Calculated properties

- hexagonal CsHoS₂ (P6₃/mmc, hexagonal): HSE06 (remark: 4f levels left out) calculated Eg 2.99 eV
- rhombohedral K₂SnCl₆ (potassium hexachlorostannate(IV)) (R3̄, rhombohedral): r²SCAN+rVV10 calculated Eg 3.11 eV